DFT results

Crystal & Symmetry & System & Theory & Result & lab value \\
\hline
Co-Cu compound Co₄Cu & P6̄m2 & substitutional silver impurity at the copper site (AgCu), 12.5% Ag doping & PBEsol & density of states within about 0.4 eV of the Fermi level 0.946 states/eV per atom; spin polarisation near the Fermi level -49.28 %; net spin moment of the cell 49.92 μB; largest spin moment on one atom 1.619 μB & - \\
CuInS2 & Pna21 & (010) surface, 15.5 Å film & HSE06 & calculated band gap 1.67 eV & bulk CuInS2 (chalcopyrite, I-42d): band gap = 1.53 eV (300 K) \\